Calculated properties

Within r²SCAN-D4/SMD//B3LYP-D4, the hydrolytic cleavage of the Si–O bond in aqueous Si(OH)F₂-OH (microsolvated by 3 additional waters, in pure water, associative channel) (remark: this method missed its lab check) is found to have a ΔG(separated reactants → reactant complex) at 25 °C of -1.4 kJ/mol, a ΔG for forming the first intermediate, an adduct, from the separate reactants at 25 °C of 12.8 kJ/mol, a relative free energy of the second transition structure (H transfer) at 25 °C, with the sum of the isolated reactants set to zero of 17.1 kJ/mol, a ΔG(separated reactants → adduct Int2) at 25 °C of 18.1 kJ/mol, a G_rel of the 3rd TS (H transfer, T = 25 °C, zero at separated reactants) of 16.9 kJ/mol and a Gibbs free energy of the third intermediate (adduct) relative to the separated reactants at 25 °C of 13.5 kJ/mol.
the aqueous Al(OH)₂(H₂O)-NHAl(OH)₂(H₂O) + HBr reaction (Al–N cleavage, AlN cluster model) (3 additional explicit water molecules, 1 M preassociated etchant, incoming ligand binds to the metal first) was studied in LC-ωPBE-D3(BJ)/SMD//B3LYP-D4 (remark: this method missed its lab check; includes the metal's uptake of water; the metal may hold too few waters; forms with a further bridge, which can be much lower, were left out), where its ΔG(separated reactants → reactant complex) at 25 °C equals -43.9 kJ/mol, its ΔG of TS1 for Al-Br bond formation at 25 °C with respect to the separate reactants equals -10.3 kJ/mol, its G(intermediate) − G(separated reactants) at 25 °C (bond intact, new non-aqua ligand on the metal) equals -19.7 kJ/mol, its Gibbs free energy of TS2 (Al–N bond cleavage) relative to the separated reactants at 25 °C equals 35.2 kJ/mol and its relative Gibbs energy of the post-reaction complex (25 °C, separated reactants as zero) equals -55.4 kJ/mol.
Within r²SCAN-D4/SMD//B3LYP-D4, SiH(GeH₃)₂-H + CH3CO3H + HF in water, oxidation at the Si-H bond (cluster model of SiGe) (concerted oxidation pathway, 3 extra explicit waters, 1 mol L⁻¹ pre-associated etchant) (remark: this method missed its lab check) is found to have a ΔG(separated reactants → reactant complex) at 25 °C of 27.1 kJ/mol, a free energy of activation relative to isolated reactants at 25 °C for silicon–oxygen and hydrogen–oxygen bond formation with silicon–hydrogen and oxygen–oxygen bond cleavage and transfer of 4 H of 87.7 kJ/mol and a relative Gibbs energy of the post-reaction complex (25 °C, separated reactants as zero) of -387.1 kJ/mol.
Si–Ge oxidation by H₂O₂(aq) in SiGe modeled as the SiH₂(GeH₃)-GeH₃ cluster (1 further explicit water, etchant at 1 mol/L, one-step oxidation) was studied in PBE0-D3(BJ)/SMD//B3LYP-D4 (remark: this method missed its lab check), where its ΔG(separated reactants → reactant complex) at 25 °C equals 25.8 kJ/mol, its Gibbs free energy of the transition state (Si–O and Ge–O formation, Si–Ge and O–O cleavage) relative to the separated reactants at 25 °C equals 142.2 kJ/mol and its relative Gibbs energy of the post-reaction complex (25 °C, separated reactants as zero) equals -379.5 kJ/mol.
Within r²SCAN-D4/SMD//B3LYP-D4, the aqueous cleavage of the Ti-N bond of Ti(NH2)3-NHTi(NH2)3 (a cluster model of a nitrogen-rich nitride of Ti) by acid hydrolysis with H3O⁺ (3 more waters included explicitly, 1 mol dm⁻³ etchant, proceeds by hydrolysis) (remark: this method missed its lab check; includes the metal's uptake of water; the metal may hold too few waters; forms with a further bridge, which can be much lower, were left out) is found to have a ΔG(separated reactants → reactant complex) at 25 °C of -500.1 kJ/mol, a free energy change from the separate reactants to the Ti-N bond-breaking transition state at 25 °C of -462.4 kJ/mol and a relative Gibbs energy of the post-reaction complex (25 °C, separated reactants as zero) of -508.0 kJ/mol.
the aqueous-phase H2O + SiF₃-SiF₃ step cleaving the Si-Si bond (cluster representation of silicon) (microsolvated by 3 additional waters, in pure water, associative channel) was studied in r²SCAN-D4/SMD//B3LYP-D4 (remark: this method missed its lab check), where its ΔG(separated reactants → reactant complex) at 25 °C equals -8.9 kJ/mol, its Gibbs energy of the first transition state relative to the separated reactants (2 Si-O bonds form, 25 °C) equals -4.3 kJ/mol, its ΔG for forming the first intermediate, an adduct, from the separate reactants at 25 °C equals -29.6 kJ/mol, its free energy of the second transition state (Si–O bond breaking and hydrogen transfer) with respect to the isolated reactants at 25 °C equals -13.5 kJ/mol, its ΔG(separated reactants → adduct Int2) at 25 °C equals -31.3 kJ/mol and its Gibbs energy of the third transition state relative to the separated reactants, Si-Si breaks, 25 °C equals 28.9 kJ/mol.
the reaction of the OH⁻ anion with Si(OH)₃–Ge(SiH₃)₃ (model compound for SiGe) that cleaves the Si–Ge linkage in water (associative attack at 1 molar etchant, with 3 more water molecules included explicitly) was studied in r²SCAN-D4/SMD//B3LYP-D4 (remark: this method missed its lab check), where its ΔG(separated reactants → reactant complex) at 25 °C equals -26.8 kJ/mol, its Gibbs free energy of the first transition state (Si-O bond formation and H transfer) relative to the separated reactants at 25 °C equals 32.9 kJ/mol, its ΔG for forming the first intermediate, an adduct, from the separate reactants at 25 °C equals -5.0 kJ/mol, its G_rel of intermediate 2 after bond scission and attachment of a new group to the center (25 °C, reference: separated reactants) equals -72.4 kJ/mol, its G_rel of the 3rd TS (H transfer, T = 25 °C, zero at separated reactants) equals -57.1 kJ/mol and its relative Gibbs energy of the post-reaction complex (25 °C, separated reactants as zero) equals -90.1 kJ/mol.
aqueous-phase B–O cleavage of the borosilicate glass model B(OH)F–OSi(OH)₃ by the HF/H₃O⁺ combination (associative route in 1 M pre-associated etchant with 3 extra explicit solvent waters) was studied in PBE0-D3(BJ)/SMD//B3LYP-D4 (remark: this method missed its lab check), where its ΔG(separated reactants → reactant complex) at 25 °C equals 17.1 kJ/mol.
the oxidation by aqueous H₂O₂ plus HF of the Si-Si back bond of SiHF-Si on an edge of an H-capped Si10 cluster ((100) model) (3 more explicit waters, c(etchant) = 1 mol/L, etchant preassembled, oxidation in multiple steps) was studied in PBE0-D3(BJ)/SMD//B3LYP-D4 (remark: this method missed its lab check), where its ΔG(separated reactants → reactant complex) at 25 °C equals 28.2 kJ/mol, its Gibbs free energy of the first transition state (Si-O bond formation and H transfer) relative to the separated reactants at 25 °C equals 51.3 kJ/mol, its Gibbs energy of the addition intermediate at 25 °C measured from the isolated reactants equals 46.5 kJ/mol, its ΔG(25 °C) for separated reactants → TS2 (Si–Si and O–O cleavage with Si–O formation and H transfer) equals 58.1 kJ/mol and its relative Gibbs energy of the post-reaction complex (25 °C, separated reactants as zero) equals -456.4 kJ/mol.
Within PBE0-D3(BJ)/SMD//B3LYP-D4, the breaking of the Si–F bond in Si(OH)₃-F by aqueous OH⁻ (associative attack at 1 molar etchant, with 2 more water molecules included explicitly) (remark: this method missed its lab check) is found to have a ΔG(separated reactants → reactant complex) at 25 °C of -35.7 kJ/mol, a Gibbs free energy of the first transition state (Si-O bond formation and H transfer) relative to the separated reactants at 25 °C of 15.9 kJ/mol, a Gibbs energy of the addition intermediate at 25 °C measured from the isolated reactants of -27.0 kJ/mol, a Gibbs free energy of TS2 (Si–F bond cleavage) relative to the separated reactants at 25 °C of -20.1 kJ/mol and a relative Gibbs energy of the post-reaction complex (25 °C, separated reactants as zero) of -51.3 kJ/mol.
the aqueous cleavage of the Si-Sb bond of SiH2(OH)-SbH2 (a cluster model of antimony-doped silicon) by water (helped by NH3) (associative attack at 1 molar etchant, with 3 more water molecules included explicitly) was studied in PBE0-D3(BJ)/SMD//B3LYP-D4 (remark: this method missed its lab check), where its ΔG(separated reactants → reactant complex) at 25 °C equals 7.2 kJ/mol, its Gibbs free energy of the first transition state (Si-O bond formation and H transfer) relative to the separated reactants at 25 °C equals 44.6 kJ/mol, its ΔG for forming the first intermediate, an adduct, from the separate reactants at 25 °C equals 39.8 kJ/mol, its Gibbs free energy of TS2 (Si–Sb bond cleavage) relative to the separated reactants at 25 °C equals 50.9 kJ/mol, its G_rel of intermediate 2 after bond scission and attachment of a new group to the center (25 °C, reference: separated reactants) equals -8.3 kJ/mol and its G_rel of the 3rd TS (H transfer, T = 25 °C, zero at separated reactants) equals 13.9 kJ/mol.
the aqueous GeH₂F-SiH₃ + HF reaction (Ge–Si cleavage, SiGe cluster model) (reactants plus 3 explicit H2O, etchant conc. 1 M, direct non-adduct route) was studied in LC-ωPBE-D3(BJ)/SMD//B3LYP-D4 (remark: this method missed its lab check), where its ΔG(separated reactants → reactant complex) at 25 °C equals 22.3 kJ/mol, its G(TS) − G(separated reactants) for Ge–F bond making, Ge–Si bond breaking and 3 H transfers at 25 °C equals 169.3 kJ/mol and its relative Gibbs energy of the post-reaction complex (25 °C, separated reactants as zero) equals 4.0 kJ/mol.
Within ωB97M-V/SMD//B3LYP-D4, the aqueous AlF₂(H₂O)-NHAl(OH)₂(H₂O) + HF reaction (Al–N cleavage, AlN cluster model) (3 added explicit waters, c(etchant) = 1 mol/L, via initial addition of the new group to the metal) (remark: this method missed its lab check; includes the metal's uptake of water; the metal may hold too few waters; forms with a further bridge, which can be much lower, were left out) is found to have a ΔG(separated reactants → reactant complex) at 25 °C of -22.8 kJ/mol, a ΔG of TS1 for Al-F bond formation at 25 °C with respect to the separate reactants of 0.5 kJ/mol, a G(intermediate) − G(separated reactants) at 25 °C (bond intact, new non-aqua ligand on the metal) of -47.5 kJ/mol, a free energy of the second transition state (Al–N bond breaking and hydrogen transfer) with respect to the isolated reactants at 25 °C of -0.6 kJ/mol and a relative Gibbs energy of the post-reaction complex (25 °C, separated reactants as zero) of -105.6 kJ/mol.
H₃PO₄-facilitated water attack on cluster-modeled SiO₂ (SiF₃-OSiF₃) with Si-O bond rupture in an aqueous medium (associative attack at 1 molar etchant, with 3 more water molecules included explicitly) was studied in ωB97M-V/C-PCM//B3LYP-D4 (remark: this method missed its lab check), where its ΔG(separated reactants → reactant complex) at 25 °C equals 37.9 kJ/mol, its ΔG of TS1 for Si-O bond formation at 25 °C with respect to the separate reactants equals 40.7 kJ/mol, its ΔG for forming the first intermediate, an adduct, from the separate reactants at 25 °C equals 9.5 kJ/mol, its ΔG(separated reactants → adduct Int2) at 25 °C equals 12.0 kJ/mol, its Gibbs free energy change from the isolated reactants to the third transition state (coupled Si-O cleavage and H transfer) at 25 °C equals 25.0 kJ/mol and its relative Gibbs energy of the post-reaction complex (25 °C, separated reactants as zero) equals 20.0 kJ/mol.
the Ge(OH)₃-OSiH₃ + H₃O⁺ acid hydrolysis reaction (aqueous, Ge-O cleavage, SiGe oxide cluster model) (associative attack at 1 molar etchant, with 6 more water molecules included explicitly) was studied in r²SCAN-D4/SMD//B3LYP-D4 (remark: this method missed its lab check; probably too high, as the hydronium must stay beside the bond), where its ΔG(separated reactants → reactant complex) at 25 °C equals 12.0 kJ/mol, its ΔG of TS1 for Ge-O bond formation at 25 °C with respect to the separate reactants equals 32.1 kJ/mol, its ΔG for forming the first intermediate, an adduct, from the separate reactants at 25 °C equals 28.7 kJ/mol, its ΔG(separated reactants → adduct Int2) at 25 °C equals 35.3 kJ/mol, its ΔG of TS3 vs. separated reactants (Ge-O bond breaking, 2 H transfers, 25 °C) equals 36.7 kJ/mol and its relative Gibbs energy of the post-reaction complex (25 °C, separated reactants as zero) equals 18.2 kJ/mol.
the wet-chemical oxidation of the Si-H bond in a Si(SiH₃)₃-H cluster representing silicon by aqueous HO₂⁻ (1 explicit waters beyond the reactants, c(etchant) = 1 mol/L, multistep oxidation) was studied in PBE0-D3(BJ)/SMD//B3LYP-D4 (remark: this method missed its lab check; with so few waters the separated reactants lie too high, so the etchant seems too reactive), where its ΔG(separated reactants → reactant complex) at 25 °C equals 34.4 kJ/mol, its Gibbs energy of the addition intermediate at 25 °C measured from the isolated reactants equals 17.5 kJ/mol, its Gibbs free energy of TS2 (H–O bond formation, Si–H and O–O bond cleavage) relative to the separated reactants at 25 °C equals 68.4 kJ/mol and its relative Gibbs energy of the post-reaction complex (25 °C, separated reactants as zero) equals -405.4 kJ/mol.
the attack of the HO₂⁻ anion on the Si-N bond of the silicon nitride model cluster Si(NH₂)₂(OH)-N(SiH₃)₂ in aqueous solution, cleaving it with the O-O bond of the anion preserved (associative attack at 1 molar etchant, with 3 more water molecules included explicitly) was studied in ωB97M-V/SMD//B3LYP-D4 (remark: this method missed its lab check), where its ΔG(separated reactants → reactant complex) at 25 °C equals 1.2 kJ/mol, its ΔG of TS1 for Si-O bond formation at 25 °C with respect to the separate reactants equals 49.5 kJ/mol, its ΔG for forming the first intermediate, an adduct, from the separate reactants at 25 °C equals 6.1 kJ/mol, its ΔG(separated reactants → adduct Int2) at 25 °C equals 54.7 kJ/mol, its ΔG(TS3, Si–N cleavage) vs. separated reactants at 25 °C equals 56.0 kJ/mol and its relative Gibbs energy of the post-reaction complex (25 °C, separated reactants as zero) equals -26.0 kJ/mol.
Within ωB97M-V/SMD//B3LYP-D4, the wet-etch step in which aqueous NH₂OH, reacting through its O, breaks the Mo-O bond of MoO₂(OH)-OMoO₂OH (cluster model for MoO₃) (3 added explicit waters, c(etchant) = 1 mol/L, via initial addition of the new group to the metal) (remark: this method missed its lab check; includes the metal's uptake of water; the metal may hold too few waters; forms with a further bridge, which can be much lower, were left out) is found to have a ΔG(separated reactants → reactant complex) at 25 °C of -28.2 kJ/mol, a Gibbs free energy of the first transition state (Mo-O bond formation and H transfer) relative to the separated reactants at 25 °C of -7.6 kJ/mol, a G(intermediate) − G(separated reactants) at 25 °C (bond intact, new non-aqua ligand on the metal) of -31.7 kJ/mol, a Gibbs free energy of TS2 (Mo–O bond cleavage) relative to the separated reactants at 25 °C of 3.6 kJ/mol and a relative Gibbs energy of the post-reaction complex (25 °C, separated reactants as zero) of -9.2 kJ/mol.
the aqueous MoO₂(OH)-OMoO₂OH + HF reaction (Mo–O cleavage, MoO₃ cluster model) (no added explicit waters, c(etchant) = 1 mol dm⁻³, path starting with coordination of the new group to the metal) was studied in LC-ωPBE-D3(BJ)/SMD//B3LYP-D4 (remark: this method missed its lab check; includes the metal's uptake of water; the metal may hold too few waters; forms with a further bridge, which can be much lower, were left out), where its ΔG(separated reactants → reactant complex) at 25 °C equals 14.4 kJ/mol, its Gibbs free energy of the first transition state (Mo-F bond formation and H transfer) relative to the separated reactants at 25 °C equals 42.3 kJ/mol, its G(intermediate) − G(separated reactants) at 25 °C (bond intact, new non-aqua ligand on the metal) equals -18.9 kJ/mol, its Gibbs free energy of TS2 (Mo–O bond cleavage) relative to the separated reactants at 25 °C equals 16.3 kJ/mol and its relative Gibbs energy of the post-reaction complex (25 °C, separated reactants as zero) equals 9.8 kJ/mol.
Within PBE0-D3(BJ)/SMD//B3LYP-D4, Sn-O bond cleavage in Sn(OH)₃-OSn(OH)₃ by (COOH)2(aq), with Sn(OH)₃-OSn(OH)₃ as a model cluster for SnO₂ (3 added explicit waters, c(etchant) = 1 mol/L, via initial addition of the new group to the metal) (remark: this method missed its lab check; includes the metal's uptake of water; the metal may hold too few waters; forms with a further bridge, which can be much lower, were left out) is found to have a ΔG(separated reactants → reactant complex) at 25 °C of -67.5 kJ/mol, a ΔG of TS1 for Sn-O bond formation at 25 °C with respect to the separate reactants of -66.9 kJ/mol, a Gibbs free energy of the first intermediate (bond intact, new non-water ligand on the metal) relative to the separated reactants at 25 °C of -90.1 kJ/mol, a ΔG‡(TS2) with respect to the separated reactants for Sn–O bond formation at 25 °C of -62.7 kJ/mol, a ΔG(IM2) relative to isolated reactants (bond unbroken, new metal-bound group other than H₂O, T = 25 °C) of -137.9 kJ/mol and a relative Gibbs energy of the post-reaction complex (25 °C, separated reactants as zero) of -109.4 kJ/mol.
Within ωB97M-V/C-PCM//B3LYP-D4, the cleavage of the Si–O bond in the oxynitride cluster model Si(NH₂)₃–OSiH₃ of silicon oxynitride by F⁻ and NH₄⁺ in water (associative route in 1 M pre-associated etchant with 3 extra explicit solvent waters) (remark: this method missed its lab check) is found to have a ΔG(separated reactants → reactant complex) at 25 °C of 36.7 kJ/mol, a Gibbs free energy of the first transition state (Si-O bond formation and H transfer) relative to the separated reactants at 25 °C of 65.8 kJ/mol, a ΔG for forming the first intermediate, an adduct, from the separate reactants at 25 °C of 7.0 kJ/mol, a relative free energy of the second transition structure (H transfer) at 25 °C, with the sum of the isolated reactants set to zero of 21.9 kJ/mol, a ΔG(separated reactants → adduct Int2) at 25 °C of -10.0 kJ/mol and a TS3 free energy referenced to the free reactants (Si-F bond making, 25 °C) of 29.0 kJ/mol.
Within r²SCAN-D4/SMD//B3LYP-D4, the aqueous cleavage of the Si-O bond of Si-OH at a bridgehead of the cage Si(OSiH2O)3SiH (a cluster model of SiO2) by water (helped by H3PO4) (3 further explicit waters, etchant at 1 mol/L, associative path) (remark: this method missed its lab check) is found to have a ΔG(separated reactants → reactant complex) at 25 °C of 9.3 kJ/mol, a ΔG of TS1 for Si-O bond formation at 25 °C with respect to the separate reactants of 65.1 kJ/mol, a Gibbs energy of the addition intermediate at 25 °C measured from the isolated reactants of 55.7 kJ/mol, a relative Gibbs energy of TS2 at 25 °C (Si-O cleavage and 2 H transfers, separated reactants set to zero) of 65.2 kJ/mol and a relative Gibbs energy of the post-reaction complex (25 °C, separated reactants as zero) of 22.9 kJ/mol.
Within DLPNO-CCSD(T)/CBS//B3LYP-D4 plus ωB97M-V/SMD solvation, the wet-etch step in which OH⁻(aq) cleaves the Si-Si bond of SiH₃-SiH₃ (cluster model of Si) (no extra explicit H2O, [etchant] = 1 M, associative mechanism) (remark: this method missed its lab check; with so few waters the separated reactants lie too high, so the etchant seems too reactive) is found to have a ΔG(separated reactants → reactant complex) at 25 °C of 14.7 kJ/mol, a ΔG for forming the first intermediate, an adduct, from the separate reactants at 25 °C of -11.7 kJ/mol, a G_rel of intermediate 2 after bond scission and attachment of a new group to the center (25 °C, reference: separated reactants) of -28.7 kJ/mol, a G_rel of the 3rd TS (H transfer, T = 25 °C, zero at separated reactants) of -17.1 kJ/mol and a relative Gibbs energy of the post-reaction complex (25 °C, separated reactants as zero) of -97.3 kJ/mol.
Within ωB97M-V/SMD//B3LYP-D4, the aqueous cleavage of the Ge-Ge bond of Ge(OGeH3)3-GeH3 (a cluster model of germanium under its native oxide) by HF2⁻ (3 further explicit waters, etchant at 1 mol/L, associative path) (remark: this method missed its lab check) is found to have a ΔG(separated reactants → reactant complex) at 25 °C of 17.2 kJ/mol, a ΔG of TS1 for Ge-F bond formation at 25 °C with respect to the separate reactants of 52.3 kJ/mol, a ΔG for forming the first intermediate, an adduct, from the separate reactants at 25 °C of 30.2 kJ/mol, a G_rel of intermediate 2 after bond scission and attachment of a new group to the center (25 °C, reference: separated reactants) of 126.4 kJ/mol, a G_rel of the 3rd TS (H transfer, T = 25 °C, zero at separated reactants) of 127.7 kJ/mol and a relative Gibbs energy of the post-reaction complex (25 °C, separated reactants as zero) of -11.5 kJ/mol.
Within LC-ωPBE-D3(BJ)/SMD//B3LYP-D4, aqueous-phase B–O cleavage of the borosilicate glass model BF₂–OSi(OH)₃ by the H₃PO₄/H₃O⁺ combination (associative route in 1 M pre-associated etchant with 3 extra explicit solvent waters) (remark: this method missed its lab check) is found to have a ΔG(separated reactants → reactant complex) at 25 °C of 20.0 kJ/mol, a Gibbs free energy of the first transition state (B-O bond formation and H transfer) relative to the separated reactants at 25 °C of 32.0 kJ/mol, a ΔG for forming the first intermediate, an adduct, from the separate reactants at 25 °C of -15.1 kJ/mol, a relative free energy of the second transition structure (H transfer) at 25 °C, with the sum of the isolated reactants set to zero of 0.4 kJ/mol, a ΔG(separated reactants → adduct Int2) at 25 °C of -5.5 kJ/mol and a ΔG(TS3, B–O cleavage) vs. separated reactants at 25 °C of 41.1 kJ/mol.
Within PBE0-D3(BJ)/SMD//B3LYP-D4, the aqueous cleavage of the Si-O bond of Si(OSiH3)(OH)2-OSiH3 (a cluster model of SiO2) by OH⁻ (4 further explicit waters, etchant at 1 mol/L, associative path) (remark: this method missed its lab check) is found to have a ΔG(separated reactants → reactant complex) at 25 °C of -23.9 kJ/mol, a Gibbs free energy of the first transition state (Si-O bond formation and H transfer) relative to the separated reactants at 25 °C of 47.5 kJ/mol, a Gibbs energy of the addition intermediate at 25 °C measured from the isolated reactants of 6.1 kJ/mol, a Gibbs free energy of TS2 (Si–O bond cleavage) relative to the separated reactants at 25 °C of 29.7 kJ/mol and a relative Gibbs energy of the post-reaction complex (25 °C, separated reactants as zero) of -20.8 kJ/mol.
the aqueous oxidation of the Si-H bond of Si(OSiH3)(SiH3)2-H (a cluster model of silicon's native oxide) by peracetic acid with HF (3 more explicit waters, c(etchant) = 1 mol/L, etchant preassembled, oxidation in multiple steps) was studied in LC-ωPBE-D3(BJ)/SMD//B3LYP-D4 (remark: this method missed its lab check), where its ΔG(separated reactants → reactant complex) at 25 °C equals 26.9 kJ/mol, its Gibbs energy change at 25 °C on going from the separated reactants to transition state 1 (Si-O formation accompanied by 3 H transfers) equals 78.7 kJ/mol, its Gibbs energy of the addition intermediate at 25 °C measured from the isolated reactants equals 72.6 kJ/mol, its G(TS2) − G(separated reactants), H–O forming, Si–H breaking, O–O breaking, 3 H transfers, 25 °C equals 119.6 kJ/mol and its relative Gibbs energy of the post-reaction complex (25 °C, separated reactants as zero) equals -429.1 kJ/mol.
the H₃PO₄-assisted reaction of H2O with Si(SiH₃)F₂-H (Si cluster model) that breaks the Si–H bond in aqueous solution (associative attack at 1 molar etchant, with 3 more water molecules included explicitly) was studied in LC-ωPBE-D3(BJ)/SMD//B3LYP-D4 (remark: this method missed its lab check), where its ΔG(separated reactants → reactant complex) at 25 °C equals 15.1 kJ/mol, its Gibbs free energy of the first transition state (Si-O bond formation and H transfer) relative to the separated reactants at 25 °C equals 52.0 kJ/mol, its Gibbs energy of the addition intermediate at 25 °C measured from the isolated reactants equals 30.4 kJ/mol, its relative Gibbs energy of TS2 (Si-H cleavage and H transfer, 25 °C, separated reactants = 0) equals 69.3 kJ/mol and its relative Gibbs energy of the post-reaction complex (25 °C, separated reactants as zero) equals -72.7 kJ/mol.
Within ωB97M-V/C-PCM//B3LYP-D4, the aqueous cleavage of the Ta-O bond of TaO(OH)2-OTaO(OH)2 (a cluster model of Ta2O5) by F⁻ (4 further explicit waters, etchant at 1 mol/L, a path on which the metal first binds the new group) (remark: this method missed its lab check; includes the metal's uptake of water; the metal may hold too few waters; forms with a further bridge, which can be much lower, were left out) is found to have a ΔG(separated reactants → reactant complex) at 25 °C of -147.9 kJ/mol, a ΔG of TS1 for Ta-F bond formation at 25 °C with respect to the separate reactants of -114.4 kJ/mol, a Gibbs free energy of the first intermediate (bond intact, new non-water ligand on the metal) relative to the separated reactants at 25 °C of -189.3 kJ/mol, a TS2 free energy vs. free reactants (2 H transfers, 25 °C) of -133.2 kJ/mol, a ΔG(IM2) relative to isolated reactants (bond unbroken, new metal-bound group other than H₂O, T = 25 °C) of -176.9 kJ/mol and a ΔG(TS3, Ta–O cleavage) vs. separated reactants at 25 °C of -117.9 kJ/mol.
Within ωB97M-V/SMD//B3LYP-D4, the wet-chemical oxidation of the Si-H bond in a SiH(SiH₃)₂-H cluster representing silicon by aqueous HO₂⁻ (non-concerted oxidation, 1 mol dm⁻³ etchant, no further explicit water molecules) (remark: this method missed its lab check; with so few waters the separated reactants lie too high, so the etchant seems too reactive) is found to have a ΔG(separated reactants → reactant complex) at 25 °C of 23.7 kJ/mol, a Gibbs energy of the addition intermediate at 25 °C measured from the isolated reactants of -8.3 kJ/mol and a relative Gibbs energy of the post-reaction complex (25 °C, separated reactants as zero) of -424.2 kJ/mol.
Within ωB97M-V/C-PCM//B3LYP-D4, the aqueous cleavage of the Si-Ge bond of Si(GeH3)(OH)2-GeH3 (a cluster model of SiGe) by water (6 further explicit waters, in pure water, associative path) (remark: this method missed its lab check) is found to have a ΔG(separated reactants → reactant complex) at 25 °C of 11.4 kJ/mol, a ΔG of TS1 for Si-O bond formation at 25 °C with respect to the separate reactants of 57.0 kJ/mol, a ΔG for forming the first intermediate, an adduct, from the separate reactants at 25 °C of 52.0 kJ/mol, a free energy of the second transition state (Si–Ge bond breaking and hydrogen transfer) with respect to the isolated reactants at 25 °C of 78.6 kJ/mol, a G_rel of intermediate 2 after bond scission and attachment of a new group to the center (25 °C, reference: separated reactants) of 49.9 kJ/mol and a relative Gibbs energy of the post-reaction complex (25 °C, separated reactants as zero) of -85.7 kJ/mol.
the aqueous cleavage of the Ge-H bond of GeH(SiH3)2-H (a cluster model of SiGe) by water (helped by NH3) (3 further explicit waters, etchant at 1 mol/L, direct path with no adduct) was studied in r²SCAN-D4/SMD//B3LYP-D4 (remark: this method missed its lab check), where its ΔG(separated reactants → reactant complex) at 25 °C equals 28.3 kJ/mol, its Gibbs free energy of activation for Ge–O bond formation, Ge–H bond cleavage and H transfer at 25 °C relative to the separated reactants equals 127.0 kJ/mol and its relative Gibbs energy of the post-reaction complex (25 °C, separated reactants as zero) equals 27.4 kJ/mol.